According to r²SCAN on HSE06 geometries, C_N-Mg_B in boron nitride (BN) [F-43m] (charge -1, spin 1/2, about C3v symmetry, nucleus: B with 1 C at 1.54 Å and 3 N at 1.57 to 1.58 Å, 1.54 Å from the atom with the most spin, mean of 3 alike) (remark: in a test radical the isotropic part was over 25% off the all-electron value) has an isotropic component of the boron-11 hyperfine interaction of -26.9 MHz and a dipolar hyperfine coupling T of ¹¹B (A∥ = a_iso + 2T) of 2.85 MHz.

According to r²SCAN on HSE06 geometries, B_C-Be_C in carbon (C) [Fd-3m] (charge 0, spin 1/2, about Cs symmetry, nucleus: B with 3 C at 1.53 to 1.54 Å and 1 Be at 2.03 Å, part of the defect, 2.82 Å from the atom with the most spin) (remark: probably depends on the cell's size; in a test radical the isotropic part was over 25% off the all-electron value) has an isotropic component of the boron-11 hyperfine interaction of -2.74 MHz and a dipolar hyperfine coupling T of ¹¹B (A∥ = a_iso + 2T) of 1.52 MHz.

At the r²SCAN on HSE06 geometries level, B on Si's site next to Mg on Si's site in β-Si3N4 [P63/m] (charge 0, spin 1/2, about C1 symmetry, nucleus: B with 3 N at 1.48 to 1.50 Å, part of the defect, 2.75 Å from the atom with the most spin) (remark: in a test radical the isotropic part was over 25% off the all-electron value) shows an isotropic component of the boron-11 hyperfine interaction of -0.10 MHz and a dipolar hyperfine coupling T of ¹¹B (A∥ = a_iso + 2T) of 0.77 MHz.